Crystal, Symmetry, Functional, Result
YTiZn4, F-43m, r2SCAN, imaginary dielectric function ε2 (interband only) at 3 eV 15; imaginary dielectric function ε2 (interband only) at 5 eV 8.3
SrCu4Al8, No. 139, r2SCAN, imaginary dielectric function ε2 (interband only) at 0.5 eV 80; imaginary dielectric function ε2 (interband only) at 0.75 eV 57; imaginary dielectric function ε2 (interband only) at 1 eV 47; imaginary dielectric function ε2 (interband only) at 1.25 eV 41; imaginary dielectric function ε2 (interband only) at 1.5 eV 42; imaginary dielectric function ε2 (interband only) at 2 eV 36
Cs2KTaPo4, No. 121, r2SCAN+rVV10, cesium 5p occupation number per atom 6.0; Cs 5p-band center vs. VBM (occupied states) -8.62 eV; potassium 3p occupation number per atom 6.0; K 3p-band center vs. VBM (occupied states) -14.05 eV; tantalum 5d occupation number per atom 3.7; Ta 5d-band center vs. VBM (occupied states) -1.70 eV
Rb3La2NdS6, No. 12, r2SCAN+rVV10, sulfur 3p occupation number per atom 4.9; S 3p-band center vs. VBM (occupied states) -1.00 eV
Cs3Ca2I2Cl5, No. 139, r2SCAN+rVV10, size of the I NMR quadrupolar coupling CQ 118 MHz; I NQR frequency ν_NQR (highest line) 35.3 MHz
Mg3Sc4S8, C2/m, r2SCAN, mean Bader charge on magnesium atoms 1.71 e; mean Bader charge on scandium atoms 1.76 e; mean Bader charge on sulfur atoms -1.52 e
Sr2LaMn2O7, No. 139, r2SCAN+U, ρλ figure of merit along the worst transport axis 475 ×10⁻¹⁶ Ω m²; degree of transport spin polarisation 100 %
Ti6CuSe2, P-62m, r2SCAN, N(EF) 0.54 per eV per atom
Hf3CSb, No. 63, r2SCAN, antimony 5p occupation number per atom 3.6; band center ε_5p − EF of occupied Sb states -4.03 eV
CsNaNpI6, No. 163, r2SCAN+U, size of the spin moment per neptunium atom with spin-orbit interaction included 3.02 Bohr magnetons
C15H11BrO2S, No. 2, HSE06, computed smallest valence-to-conduction band separation at the same k-point 3.58 eV; computed Eg^SOC 3.55 eV
Cu2GaAsSe4, No. 121, r2SCAN, r2SCAN band gap before spin-orbit correction 0.12 eV
Ba2PdPtBi4, Amm2, r2SCAN+rVV10, partial DOS of Ba 5d states at EF per eV and Ba atom 0.26; partial DOS of Pd 4d states at EF per eV and Pd atom 0.18; partial DOS of Pt 5d states at EF per eV and Pt atom 0.23; partial DOS of Bi 6s states at EF per eV and Bi atom 0.027; partial DOS of Bi 6p states at EF per eV and Bi atom 0.36
NiIrAs, No. 129, r2SCAN, minimum iridium–arsenic bond distance d_min 2.35 Å; minimum nickel–arsenic bond distance d_min 2.36 Å
RbYMnTe3, Cmcm, r2SCAN+rVV10, average volume per atom 34 Å3/atom
Mg14CuGa, No. 187, r2SCAN, shear modulus G 24.8 GPa; elastic modulus 62.6 GPa; negative ratio of transverse to axial strain 0.26; calculated density 2.35 g/cm³; bulk modulus under hydrostatic loading 43.8 GPa; AU 0.06
LaIrAl5, No. 123, r2SCAN, shear modulus G 70.8 GPa; elastic modulus 171 GPa; negative ratio of transverse to axial strain 0.20; calculated density 5.71 g/cm³; bulk modulus under hydrostatic loading 96.2 GPa; AU 0.10
PtTi6N4, No. 63, r2SCAN, reflectance at a wavelength of 450 nm 50 %; reflectance at a wavelength of 550 nm 52 %; reflectance at a wavelength of 633 nm 57 %; reflectance at a wavelength of 650 nm 58 %
ZrCoZn11, No. 12, r2SCAN, net magnetic moment μ 0.1 μB per atom
Ag3(PF6)F2, No. 21, r2SCAN+rVV10, Bader volume averaged over Ag sites 21.8 Å^3; Bader volume averaged over P sites 2.1 Å^3; Bader volume averaged over F sites 13.8 Å^3
Au7Ga3Sn, C2/m, r2SCAN, N(EF) 0.30 per eV per atom
Li2VO2F2, No. 8, HSE06, largest unsigned sphere-projected magnetic moment among vanadium sites 1.50 Bohr magnetons
Cu2CdGeTe3S, Cm, r2SCAN+rVV10, shear modulus G 23.6 GPa; elastic modulus 62.6 GPa; negative ratio of transverse to axial strain 0.32; calculated density 5.85 g/cm³; bulk modulus under hydrostatic loading 59.3 GPa; AU 0.85
SrAgMnTe3, P21/m, r2SCAN+rVV10, shear modulus G 10.6 GPa; elastic modulus 29.1 GPa; negative ratio of transverse to axial strain 0.37; calculated density 6.32 g/cm³; bulk modulus under hydrostatic loading 33.4 GPa; AU 2.6